At the r2SCAN+rVV10 level, Li5Ir4F in R-3m shows a ΔEf of -0.79 eV atom⁻¹.

According to evGW0 from r2SCAN, Be3GePN5 in P21 has a minimum vertical QP gap in eigenvalue-only self-consistent GW with fixed W (evGW0) of 7.30 eV.